At the r2SCAN meta-GGA level, orthorhombic Ni5LaP3 (Cmcm) shows a L* value of 75, a colour parameter a* of 2, a b* coordinate in CIELAB colour space of 6 and a C* (CIELAB color) of 6.